{"compound": "bare (110)-oriented Mo", "system": "band of the Si-H stretch of SiH bonded to four Mo (one mode per cell) at the reacting site after the step SiH3* → SiH2* + H* (earlier: SiH4 dissociates at its bond to H), cell area 1.1 nm²", "method": "PBEsol", "remark": "the product may have lower forms", "average length of the stretching bonds [Å]": 1.501}
{"compound": "α-cristobalite SiO₂(101) with a single-silanol density of 4.9 nm⁻²", "system": "band of the O-H stretch of weakly hydrogen-bonded OH bonded to Si (the lower in wavenumber of 2 such; one mode per cell) at the reacting site before the step Ga-O-H* + HfCl4 → Ga-O-HfCl3* + HCl (earlier: GaMe3 binds at O-H and loses Me as CH4, then H2O replaces the grafted group's Me with OH, releasing CH4 (twice)), cell area 1.6 nm²", "method": "rev-vdW-DF2", "average length of the stretching bonds [Å]": 0.980}
{"compound": "hydroxylated monoclinic HfO₂(001) (bridging OH density 7.6 nm⁻²)", "system": "band of the Hf-Cl stretch of Cl bonded to Hf (one mode per cell) at the reacting site after the step O-H* + O-HfCl3* → (O)2HfCl2* + HCl (earlier: HfCl4 binds at O-H and loses Cl as HCl; one surface proton had also moved), cell area 1.1 nm²", "method": "PBEsol", "remark": "the product may have lower forms", "average length of the stretching bonds [Å]": 2.353}
{"compound": "β-Si₃N₄(0001) with 6.0 NH₂/nm² and 6.0 NH/nm²", "system": "band of the Si-N stretch of NH2 bonded to Si (mixed with the motion of the slab's own bonds; 6 modes per cell) at the reacting site before the step N-MoF5* + N2H4 → N-MoF4(NHNH2)* + HF (earlier: MoF6 binds at N-H and loses F as HF; one surface proton had also moved), cell area 1.5 nm²", "method": "PBEsol", "average length of the stretching bonds [Å]": 1.720}
{"compound": "bare (0001)-oriented Ru", "system": "band of the C-C stretch of CH3 bonded to C (the lower in wavenumber of 2 such; one mode per cell) at the reacting site after the step AlMe2(OiPr) → AlMe(OiPr)* + Me*, cell area 1.0 nm²", "method": "rev-vdW-DF2", "remark": "the product may have lower forms", "average length of the stretching bonds [Å]": 1.521}
{"compound": "clean Si(001)-2×1", "system": "band of the Ge-B stretch of BH2 bonded to two Ge (the higher in wavenumber of 2 such; one mode per cell) at the reacting site after the step BH3(g) → BH2* + H* (at the two atoms of one dimer (bare Ge and bare Ge)), 2.4 nm² cell", "method": "rev-vdW-DF2", "remark": "the product may have lower forms", "average length of the stretching bonds [Å]": 1.994}